amorphous SiO2 with 4.1 OH per nm², band of the twist of CH2 bonded to two C (one mode per cell) at the reacting site after the step O-H* + Si(nPr)Cl3 → O-Si(nPr)Cl2* + HCl, 1.5 nm² cell
functional: r²SCAN+rVV10
remark: not checked against measurements; one small patch, and a learned potential made the glass; the product may have lower forms
IR band intensity per simulation cell (electric field along the surface normal): 0.1 km/mol

otherwise H-terminated Si(001)-2×1, band of the wag of BH2 bonded to Ge and Si (mixed with the bend of SiH bonded to B and two Si; the higher in wavenumber of 2 such; one mode per cell) at the reacting site after the step BH3(g) → BH2* + H* (at the two atoms of one dimer (bare Si and bare Ge)), 2.4 nm² cell
functional: r²SCAN+rVV10
remark: not checked against measurements; this method's intensities are noisy on Si and Ge, and weak ones by twofold or more; the product may have lower forms
IR band intensity per simulation cell (electric field along the surface normal): 3.6 km/mol

β-Si3N4(0001) with NH2 and NH coverages of 6.0 and 6.0 nm⁻², band of the antisymmetric N-H stretch of weakly hydrogen-bonded NH2 bonded to Si (2 modes per cell) at the reacting site before the step N-H* + SiMe3Cl → N-SiMe2Cl* + CH4, 1.5 nm² cell
functional: HSE06-D3(BJ)
remark: not checked against measurements
IR band intensity per simulation cell (electric field along the surface normal): 10 km/mol

hydroxylated m-HfO2(-111) with 2.3 terminal and 2.3 bridging OH groups per nm², band of the bend of OH bonded to two Hf (the lower in wavenumber of 2 such; one mode per cell) at the reacting site after the step O-H* + O-HfCl3* → (O)2HfCl2* + HCl (earlier: HfCl4 binds at O-H and loses Cl as HCl), 1.3 nm² cell
functional: rev-vdW-DF2
remark: not checked against measurements; the product may have lower forms
IR band intensity per simulation cell (electric field along the surface normal): 18 km/mol